{"formula": "monoclinic Cu2Pd5NiMg8", "sg": "P2/m, No. 10", "xc": "MACE-MPA-0 (machine-learned potential)", "E_f [eV atom⁻¹]": -0.50}
{"formula": "tetragonal PbHgMgSiP4", "sg": "I-4, No. 82", "xc": "r2SCAN0", "mixing energy relative to MgHgSi2P4 and MgHgPb2P4 in the I-4 structure [meV per atom]": 2.898}
{"formula": "tetragonal Ni2PdCo(110)", "sg": "P4/mmm, No. 123", "case": "film thickness 3.6 Å", "xc": "vdW-DF2", "remark": "doubtful: it includes the strain energy of another functional's geometry", "specific surface energy [J/m^2]": 1.40}
{"formula": "Cs2AgCuBr6", "sg": "I4/mmm", "case": "(100) surface, 7.4 Å film", "xc": "SOGGA", "E_vac − E_CBM [eV]": 5.42}
{"formula": "cubic IrBa2O6", "sg": "Fm-3m, No. 225", "case": "neutral Ba vacancy (VBa), 72-atom supercell, referenced to the pure elements", "xc": "BEEF-vdW", "remark": "doubtful: it includes the strain energy of another functional's geometry", "E_f [eV]": 8.28}
{"formula": "La2Ir", "sg": "P-3m1", "case": "(10-10) surface, 14.6 Å film", "xc": "vdW-DF", "specific surface energy [J/m^2]": 1.04}
{"formula": "ZrSnSe4", "sg": "Cmc21", "case": "sheet, 1 layer", "xc": "GW (G0W0 from r2SCAN)", "theoretical smallest direct gap [eV]": 2.127}
{"formula": "orthorhombic Si4CGe3", "sg": "Pmm2, No. 25", "case": "Pb on the Si site (PbSi) (site 8 of 8), 6.25% Pb doping", "xc": "PBEsol", "electronic DOS in a window of about ±0.4 eV centered on the Fermi energy [states/eV per atom]": 0.117}
{"formula": "cubic Mn2TaSi", "sg": "Fm-3m, No. 225", "xc": "PBEsol", "second-order elastic constant C12 [GPa]": 183.3, "second-order elastic constant C44 [GPa]": 135.6, "highest spin magnetic moment among all atomic sites [μ_B]": 0.530, "Poisson's ratio (Voigt–Reuss–Hill average)": 0.290, "longitudinal acoustic velocity (polycrystalline average) [km/s]": 6.298, "polycrystalline transverse sound velocity [km/s]": 3.425}
{"formula": "DyCd2", "sg": "P6/mmm", "case": "(11-20) surface, 4.9 Å film", "xc": "r2SCAN", "degree of spin polarisation around E_F [%]": -35.30, "highest spin magnetic moment among all atomic sites [μ_B]": 4.698}
{"formula": "rhombohedral BiY4Mg3(11-20)", "sg": "R-3m, No. 166", "case": "film thickness 10.6 Å", "xc": "WC", "work function φ [eV]": 3.03}
{"formula": "tetragonal SnTe3", "sg": "P4/nmm, No. 129", "xc": "r2SCAN+SOC", "remark": "doubtful: it includes the strain energy of another functional's geometry", "E_f [eV atom⁻¹]": -0.07}
{"formula": "rhombohedral ZnZr2N", "sg": "R-3m, No. 166", "xc": "PBEsol", "second-order elastic constant C13 [GPa]": 89.57, "second-order elastic constant C33 [GPa]": 196.3, "second-order elastic constant C44 [GPa]": 59.41, "Poisson's ratio (Voigt–Reuss–Hill average)": 0.309, "longitudinal acoustic velocity (polycrystalline average) [km/s]": 5.561, "polycrystalline transverse sound velocity [km/s]": 2.922}
{"formula": "ScTi2Al4", "sg": "I4/mmm", "case": "neutral Ti-on-Sc antisite, 28-atom cell", "xc": "HSE06", "electronic DOS in a window of about ±0.4 eV centered on the Fermi energy [states/eV per atom]": 0.619}
{"formula": "tetragonal OsRbCsO4", "sg": "I-4, No. 82", "xc": "HSE06", "volume [Å³ per atom]": 27.8}
{"formula": "Y2MgS3", "case": "(100) thin film, ~8 Å thick ({110} of the parent cubic lattice)", "xc": "LDA", "electronic DOS in a window of about ±0.2 eV centered on the Fermi energy [states/eV per atom]": 0.413}
{"formula": "tetragonal Rh2FeHf3(110)", "sg": "P4/mmm, No. 123", "case": "film thickness 8.8 Å", "xc": "HSE06", "remark": "doubtful", "electronic DOS in a window of about ±0.2 eV centered on the Fermi energy [states/eV per atom]": 0.293, "highest spin magnetic moment among all atomic sites [μ_B]": 2.351}
{"formula": "monoclinic SbSI", "sg": "C2/m, No. 12", "case": "neutral Sb-on-I antisite (SbI), cell size N_atoms = 36", "xc": "DD-r2SCANH", "theoretical largest spacing between adjacent energy levels near the Fermi level [eV]": 1.510, "theoretical occupied-unoccupied gap [eV]": 1.510, "lab value": "undoped SbSI (phase not stated): band gap = 1.8 eV (indirect, microrods)"}
{"formula": "TaNb6C2N5", "sg": "P-6m2", "xc": "HSE06", "electronic DOS in a window of about ±0.4 eV centered on the Fermi energy [states/eV per atom]": 0.292, "G_VRH [GPa]": 220.4, "Hill Young's modulus E_H [GPa]": 541.9, "second-order elastic constant C11 [GPa]": 619.9, "second-order elastic constant C12 [GPa]": 203.5, "second-order elastic constant C13 [GPa]": 127.0}
{"formula": "trigonal CuMgAs(11-20)", "sg": "P3m1, No. 156", "case": "film thickness 4.1 Å", "xc": "HSE06", "E_vac − E_CBM [eV]": 3.73}
{"formula": "tetragonal VHf4N4", "sg": "I4/m, No. 87", "xc": "PBEsol+DMFT", "highest long-lived on-site d-electron moment in the paramagnetic (PM) phase [μ_B]": 0.730, "largest instantaneous d-electron local moment [μ_B]": 1.952, "mass enhancement m*/m": 1.516}
{"formula": "triclinic SiO2", "sg": "P1, No. 1", "case": "F on the O site (FO) (site 7 of 8), 1/16 substitution", "xc": "PBEsol", "remark": "doubtful", "average distance from the impurity site to the 2 nearest atoms [angstrom]": 2.095, "lattice volume change on a per-atom basis [%]": -0.104}
{"formula": "orthorhombic W4TiCN4", "sg": "Amm2, No. 38", "xc": "r2SCAN+SOC", "electronic DOS in a window of about ±0.4 eV centered on the Fermi energy [states/eV per atom]": 0.324}
{"formula": "monoclinic NbZr5C5(100)", "sg": "C2/m, No. 12", "case": "film thickness 4.9 Å", "xc": "r2SCAN+SOC", "electronic DOS in a window of about ±0.2 eV centered on the Fermi energy [states/eV per atom]": 0.572}